Calculated properties

ScHf2Ni4Ge2Si2 [No. 71] by r2SCAN → occupation n_3d per Sc atom 2.0, E_F-referenced center of mass of the occupied Sc 3d partial DOS -2.23 eV, occupation n_5d per Hf atom 3.1, E_F-referenced center of mass of the occupied Hf 5d partial DOS -3.18 eV, occupation n_3d per Ni atom 8.9, E_F-referenced center of mass of the occupied Ni 3d partial DOS -2.44 eV
Ca5CuGa4 [No. 123] by r2SCAN → average Bader volume of Ca 14.8 Å³, average Bader volume of Cu 30.6 Å³, average Bader volume of Ga 33.5 Å³